First-principles data

According to WC, the (110) surface of ordered Ge0.5Si0.5O2 (C222_1, #20) (15.0 Å thick film) has an electron affinity of 4.3 eV.